| formula | case | functional | remark | result |
|---|---|---|---|---|
| decomposition of surface-bound N2H4 to surface-bound NH2NH and H on Ru(0001) with 5.9 coadsorbed C2H5 per nm² | 1.02 nm² cell | optB88-vdW//rev-vdW-DF2 | the same calculation in rev-vdW-DF2 missed its lab check on clean surfaces' barriers; any barrier to entering the layer is left out | saddle-point energy with respect to the gaseous reactant 0.11 eV |
| surface reaction SiH4_ad → SiH3_ad + H_ad on Si-terminated MoSi2(112) (tetragonal phase) in the presence of 16.9 coadsorbed F per nm² | 1.24 nm² cell | rev-vdW-DF2 | this method missed its lab check on clean surfaces' barriers; the layer has a lower arrangement that the search missed; the surface itself rearranges; the layer rearranges into a higher form than its reference, and a lower one may exist; may include a further rebuilding of the surface | saddle-point energy with respect to the gaseous reactant 1.46 eV; change in transition-state energy from the clean surface, with both energies relative to the gas 1.23 eV |
| the reaction Ru(dmbd)(CO)3* → Ru(CH3C(CH2)C(CH2)CH2)(CO)3* + H* on Al-terminated RuAl(100) precovered with 22.3 Ru per nm² | 1.61 nm² cell, dmbd: 2,3-dimethylbutadiene | optB88-vdW//rev-vdW-DF2 | the same calculation in rev-vdW-DF2 missed its lab check on clean surfaces' barriers; the search may have missed a lower arrangement of the layer | saddle-point energy with respect to the gaseous reactant -4.91 eV |
| reaction Ir(hfac)(CO)2* → Ir(CO)2* + hfac* on Ir(211) precovered with 7.7 NH per nm² | 1.82 nm² cell, hfac: hexafluoroacetylacetonate | RPBE//rev-vdW-DF2 | the barrier may be far too high, as the path may not begin at the reactant's lowest pose; DFT didn't follow the whole path | saddle-point energy with respect to the gaseous reactant 0.90 eV |
| Nb(CH3)3Cl2* → Nb(CH3)3Cl* + Cl* step on NbSi2(10-12) with Si termination and 7.8 Cl per nm² preadsorbed | 1.53 nm² cell | r²SCAN+rVV10//rev-vdW-DF2 | the same calculation in rev-vdW-DF2 missed its lab check on clean surfaces' barriers; the layer has a lower arrangement that the search missed; the surface itself rearranges; the layer rearranges into a higher form than its reference, and a lower one may exist | saddle-point energy with respect to the gaseous reactant 3.25 eV |
| reaction Al(N(CH3)2)3* → Al(N(CH3)2)2* + N(CH3)2* on Al-terminated θ-CuAl2(001) precovered with 8.2 Cl per nm² | 1.83 nm² cell | RPBE//rev-vdW-DF2 | the surface itself rearranges; the layer rearranges into a higher form than its reference, and a lower one may exist; getting through the layer probably has a higher barrier; only an estimate, as no saddle converged | saddle-point energy with respect to the gaseous reactant 3.54 eV |
| splitting of surface-bound IrCl(CO)3 into surface-bound Ir(CO)3 and Cl on the Al/Ir-terminated (110) face of IrAl already carrying 7.8 adsorbed hydrogen atoms per square nanometer | 1.02 nm² cell | rev-vdW-DF2 | this method missed its lab check on clean surfaces' barriers | saddle-point energy with respect to the gaseous reactant -2.82 eV |
| Si2Cl6* → SiCl2SiCl3* + Cl*, Ni/Si-terminated NiSi(111), 1.9 acac nm⁻² precoverage | 1.54 nm² cell, acac: acetylacetonate | RPBE//rev-vdW-DF2 | - | saddle-point energy with respect to the gaseous reactant 1.82 eV |
| reaction Co(tmeda)Cl2* → Co(tmeda)Cl* + Cl* on Co/Si-terminated CoSi(100) precovered with 10.2 H per nm² | 1.56 nm² cell, tmeda: tetramethylethylenediamine | RPBE//rev-vdW-DF2 | the top lies below the separated reactants or products | saddle-point energy with respect to the gaseous reactant 0.79 eV |
| reaction Rh(acac)(cod)* → Rh(cyclo[CH2CH2CHCHCH2CHCHCH])(acac)* + H* on Rh(211) precovered with 7.9 NH per nm² | 1.78 nm² cell, acac: acetylacetonate, cod: 1,5-cyclooctadiene | rev-vdW-DF2 | this method missed its lab check on clean surfaces' barriers; the surface itself rearranges; any barrier to entering the layer is left out | saddle-point energy with respect to the gaseous reactant 0.05 eV |
| dissociation step *Co(CH2CHCH2)(CO)3 → *Co(CO)3 + *CH2CHCH2 on the (110) facet of CoSi2 terminated by both Co and Si | - | rev-vdW-DF2 | this method missed its lab check; the path may rise further; only an estimate, as no saddle converged; further bonds break past the saddle | saddle-point energy with respect to the gaseous reactant -0.43 eV |
| decomposition of surface-bound BH3 to surface-bound BH2 and H on Mo(110) with 4.5 coadsorbed N(CH3)2 per nm² | 1.12 nm² cell | optB88-vdW//rev-vdW-DF2 | the same calculation in rev-vdW-DF2 missed its lab check on clean surfaces' barriers; the layer rearranges into a higher form than its reference, and a lower one may exist; any barrier to entering the layer is left out | saddle-point energy with respect to the gaseous reactant -1.96 eV |
| dissociation of adsorbed WO2Cl2 into WOCl2* and O* on Si-terminated WSi2(112) (tetragonal phase) bearing 4.8 CH3 per nm² | 1.24 nm² cell | rev-vdW-DF2 | this method missed its lab check on clean surfaces' barriers; the saddle has no imaginary mode on a rigid slab; the surface itself rearranges; the layer rearranges into a higher form than its reference, and a lower one may exist | saddle-point energy with respect to the gaseous reactant -0.94 eV; change in transition-state energy from the clean surface, with both energies relative to the gas 0.91 eV |
| elementary step Al(CH3)3* → Al(CH3)2* + CH3* over the Al termination of Al3Ti(110) in the presence of preadsorbed fluorine (15.0 atoms/nm²) | 1.4 nm² cell | RPBE//rev-vdW-DF2 | the layer has a lower arrangement that the search missed; the saddle has no imaginary mode on a rigid slab; the surface itself rearranges; may include a further rebuilding of the surface; any barrier to entering the layer is left out; the saddle is mainly another motion than the bond's breaking | saddle-point energy with respect to the gaseous reactant 0.70 eV |
| reaction Pt(CH3)2(CO)2* → Pt(CH3)(CO)2* + CH3* on Si-terminated PtSi(011) (axes b < a < c) precovered with 17.7 Pt per nm² | 1.58 nm² cell | rev-vdW-DF2 | this method missed its lab check on clean surfaces' barriers | saddle-point energy with respect to the gaseous reactant -1.99 eV |
| reaction Sc(Me-amd)Cp2* → Sc(CH3NC(CH3)NCH2)Cp2* + H* on Al/Sc-terminated Al3Sc(111) precovered with 2.5 CH3CH(CH2)CH3 per nm² | 2.03 nm² cell, Me-amd: N,N'-dimethylacetamidinate | optB88-vdW//rev-vdW-DF2 | the same calculation in rev-vdW-DF2 missed its lab check on clean surfaces' barriers; any barrier to entering the layer is left out | saddle-point energy with respect to the gaseous reactant -0.30 eV |
| SiI3OCH3* → SiI2OCH3* + I* on Si-terminated HfSi(210) (b < c < a) | - | RPBE//rev-vdW-DF2 | it probably has a faster way to split | saddle-point energy with respect to the gaseous reactant -1.15 eV |